Formula	Space group	Functional	Remark	Mean electron effective mass [electron masses]
TlIn4I2Br3	Imm2	r²SCAN	doubtful	0.29
CsRbK2OI2	I4mm	r²SCAN	-	0.36
ordered Zr$_{0.5}$Ti$_{0.5}$Br$_4$	P2, no. 3	optB88-vdW	doubtful	3.95
BeZn$_3$S$_4$	P$\bar{4}$3m, no. 215	AM05+U	-	0.24